DFT results

CuC2N3 (Pnma) by GAM (remark: doubtful: it includes the strain energy of another functional's geometry) => formation energy from the elements 0.29 eV per atom
hexagonal Gd2O3 (P-3m1), +1.8% shear strain between [11-20] and [1-100] by HSE06 hybrid DFT (remark: doubtful: the k-points may have missed a band edge, or a crossing of bands) => theoretical band gap E_g 5.50 eV [expt.: unstrained Gd2O3 (bixbyite, Ia-3): band gap = 5.3 eV]
AlGa7N8 (Cm), at 6 GPa by mBJ => theoretical band gap E_g 3.48 eV
MoNi7 (Fm-3m) by EAM (force field) (remark: without LO-TO splitting) => highest-frequency Γ mode without LO–TO splitting 331 cm-1
LiTiPb2O6 (R3) by AM05 (remark: doubtful: it includes the strain energy of another functional's geometry) => formation energy from the elements -1.77 eV per atom
FeMnF6 (R-3) by DFT (PBEsol) (remark: not the ground state; without LO-TO splitting) => highest-frequency Γ mode without LO–TO splitting 525 cm-1
NiRu2HfGe2 (P-4m2) by DFT (PBEsol) => N(E) within ~0.2 eV of E_F 0.405 states/eV per atom
NiAs-type IrSn (P63/mmc), -1.5% biaxial strain in the (11-20) plane by r2SCAN meta-GGA => N(E) within ~0.2 eV of E_F 0.386 states/eV per atom, average electron speed at the Fermi level 7.981 10⁵ m/s, energy difference ΔE with respect to the unstrained lattice 7.228 meV/atom, average of the two in-plane principal stresses (tension taken as positive) -3.721 GPa